compound & case & method & remark & result \\
\hline
reaction AlCpCl* → AlCl* + (Cp)* on Al-terminated Al3Ti(110) & - & rev-vdW-DF2 & - & Al-C separation at the saddle point for the dissociating bond 2.69 Å; abs(ν_imag) at the TS, rigid slab 20 cm-1; q_ads(TS), net Bader charge -0.85 e; ZPE difference between transition state and initial state -0.03 eV \\
gas-phase DEA reaction NbI4 + e⁻ → NbI3⁻ + I & - & CCSD(T)//ωB97X-D3(BJ) & not checked against measurements; a large triples correction & Eth (thermochemical, 0 K) 0.27 eV \\
single Pt atom adsorbed on TiN(111) with a complete O overlayer at the bulk-continuation N sites & - & r²SCAN+rVV10 & an idealized termination & closest O separation at the diffusion saddle point (lowest-barrier hop) 1.91 Å; height above the topmost atom of the clean surface at the saddle point of the lowest-barrier hop 1.54 Å; net atomic charge from Bader analysis at the saddle of the easiest hop 0.18 e; unsigned Hirshfeld spin moment of the adatom in the transition state for the easiest hop 0.00 μ_B \\
low-density amorphous InGaZnO4 (5.24 g/cm³) & O atom (bonded to 2 In and 1 Ga; 3.35 Å from the defect) at an O vacancy (charge 0; the missing O was bonded to 1 In, 1 Ga and 1 Zn; nearest metals Ga at 1.5 Å, Zn at 1.7 Å, In at 2.3 Å, Zn at 3.0 Å and Zn at 3.2 Å) & LAK on r²SCAN geometries & such values missed their lab check; a learned potential made the glass; the structure isn't a minimum in HSE06 & ¹⁷O quadrupole coupling constant (C_Q) 2.93 MHz \\